Computed values

[GGA-PBEsol] SnPbS₂(1 1 0) surface in #123, thickness t = 5.9 Å: ionization potential = 4.30 eV
[r2SCAN+D3(BJ)] BeSiCS, two-dimensional (2D) nanosheet (remark: doubtful): ionization potential = 5.01 eV
[PBEsol+D3] Janus SnSSe in P3m1, sheet, 4 layers (remark: doubtful): ionization potential = 6.32 eV
[GGA-PBE] perovskite BaZrS₃(0 0 1) surface in #62, thickness t = 10.5 Å (remark: doubtful: a label or description may not fit the structure that was computed): ionization potential = 5.75 eV
[HSE06@PBE] PdPtCl4 in Pc, sheet, 2 layers: ionization potential = 7.39 eV
[GGA-PBE] CdTiCl₆, Nb_Ti in a sheet, substitution level 1/4: ionization potential = 5.62 eV
[PBE+D4] Sb₂Te₃, two-dimensional (2D) nanosheet: ionization potential = 4.99 eV
[DFT-LDA] PbSb₂Te₄ in #166, two-dimensional (2D) nanosheet, 1-layer: ionization potential = 5.26 eV
[rev-vdW-DF2] Hf3Zr2S10 in C2/m, sheet, 1 layer: ionization potential = 6.57 eV
[PBE+D3] InGaO₃(0001) surface in #148, thickness t = 18.8 Å: ionization potential = 6.27 eV
[GGA-PBE] Ga₅P₄As(0 1 0) surface in #8, thickness t = 5.9 Å: ionization potential = 5.33 eV
[HSE] α-quartz GeO2 in P3121, (0001) surface, 5.6 Å film: ionization potential = 9.09 eV
[DFT-LDA] LiCuBr₂(1 0 0) surface in #31, thickness t = 4.0 Å: ionization potential = 4.91 eV
[GGA-PBE] MgPbS₂(0 1 0) surface in #59, thickness t = 14.2 Å: ionization potential = 4.67 eV
[PW91] wurtzite InN(11-20) surface in #186, thickness t = 3.5 Å: ionization potential = 5.55 eV
[revPBE] AuAgI₂(11-20) surface in #160, thickness t = 4.6 Å: ionization potential = 4.90 eV
[DFT-LDA] stishovite (SiO₂), (1 0 0) face, thickness t = 12.6 Å: ionization potential = 8.69 eV [lab value: SiO2 (amorphous): ionisation energy = 9.4 eV]
[PBE+D3(BJ)] Bi2Sb4Te9 in C2/m, sheet, 1 layer: ionization potential = 4.97 eV
[GGA-PBE] wurtzite SiGe in P63mc, (10-10) surface, 6.8 Å film, hydrogen-capped: ionization potential = 4.55 eV
[GGA-PBE] InGaN₂(0 1 0) surface in #26, thickness t = 5.9 Å: ionization potential = 5.15 eV
[GGA-PBE] La₂SO₆(0 0 1) surface in #15, thickness t = 4.0 Å: ionization potential = 5.13 eV
[GGA-PBE] InGaAlP₃(0 1 0) surface in #8, thickness t = 8.0 Å: ionization potential = 5.47 eV
[GGA-PBEsol] InGaP2 in P3m1, (11-20) surface, 6.0 Å film: ionization potential = 5.54 eV
[RPBE] CdSe, (10-10) surface slab, approximately 15 Å thick: ionization potential = 5.56 eV